Calculated properties

| compound | space group | method | ε′(633 nm) | imaginary permittivity ε″ at 633 nm |
|---|---|---|---|---|
| Ag5 F5 S1 | C2/m | r²SCAN | -1.4 | 6.9 |